{"compound": "ScAl2In3Se6", "space_group": "Cm", "method": "PBEsol", "ΔH_f [eV per atom]": -0.78}
{"compound": "LiZnP", "space_group": "P4/nmm", "method": "PET-OMat-S (machine-learned potential)", "ΔH_f [eV per atom]": -0.47}